Computed values

[r2SCAN+U] BaNiPuO₆ [P2₁/c]: electron mass (at 2° from the normal to the bc plane) = 2.2 m_e, electron mass (along b) = 8.7 m_e, electron mass (at 2° from c) = 41 m_e
[r2SCAN] Ta2WCo9 [P4/mmm]: mean Bader basin volume (Ta) = 12.2 Å³, mean Bader basin volume (W) = 13.2 Å³, mean Bader basin volume (Co) = 11.4 Å³